Simulation summary

Formula & Space group & System & Method & Remark & Result & measured \\
\hline
Sr2CuSn3 & Cm & - & MACE-MPA-0 (machine-learned potential) & - & formation energy -0.46 eV per atom & - \\
Ga$_3$AlN$_3$Sb & Cm, #8 & -2.4% biaxial strain in the (001) plane & HSE06 & - & energy relative to the unstrained cell 9.789 meV/atom; mean in-plane stress, positive in tension -4.605 GPa & - \\
orthorhombic CsPbBr$_3$ & Pnma, #62 & +1.6% uniaxial strain along [001], other dimensions held & PBEsol & without LO-TO splitting & highest zone-center phonon frequency 144 cm⁻¹ & - \\
K2FeGeTe4 & I-42m & -1% uniaxial strain along [001] & M06-SX & - & net magnetic moment 0.50 μB per atom & - \\
Ag$_3$SbTe$_4$ & I$\bar{4}$2m, #121 & - & r²SCAN+D3(BJ) & - & volume 32.5 Å³ per atom & - \\
AlAs & - & +2.4% shear strain between [001] and [110] & PBEsol & - & calculated band gap 1.21 eV & unstrained AlAs (F-43m): band gap 2.16 eV (298 K) \\
InAl$_5$AsSb$_5$ & P3m1, #156 & at 3 GPa & rSCAN & - & calculated smallest direct gap 1.026 eV & - \\
BiCu$_2$Sn$_4$ & R$\bar{3}$m, #166 & - & PBEsol & - & volume 23.5 Å³ per atom & - \\
In$_2$Ga$_3$AlNP$_5$ & Cm, #8 & - & AM05 & - & calculated band gap 0.00 eV & - \\
YNbO4 & P2/c & +1.2% uniaxial strain along [100] & HSE06 & - & lowest optical phonon at the zone centre (negative if imaginary) 139.9 cm⁻¹ & - \\
B1 ScN & - & +3% uniaxial strain along [111] & SOGGA & - & lowest optical phonon at the zone centre (negative if imaginary) 288.0 cm⁻¹ & - \\
CaPbF$_6$ & Fm$\bar{3}$m, #225 & at 4 GPa & GW (G0W0 from r²SCAN) & - & calculated smallest direct gap 7.904 eV & - \\
CsLiHfF$_6$ & P312, #149 & - & SevenNet-0 (machine-learned potential) & - & formation energy -3.45 eV per atom & - \\
Hf$_8$Fe$_3$Ni & P422, #89 & - & mBEEF & - & formation energy -0.20 eV per atom & - \\
Po$_3$TeCl$_4$ & Cm, #8 & - & rev-vdW-DF2 & doubtful: it includes the strain energy of another functional's geometry & formation energy -0.50 eV per atom & - \\
CuGa$_3$As$_2$Se$_2$ & P$\bar{4}$m2, #115 & - & r2SCAN & - & elastic constant C33 105.4 GPa; elastic constant C44 48.68 GPa; Poisson's ratio (Hill average) 0.271; longitudinal speed of sound in a polycrystal 4.767 km/s; transverse speed of sound in a polycrystal 2.674 km/s; elastic Debye temperature 314.6 K & - \\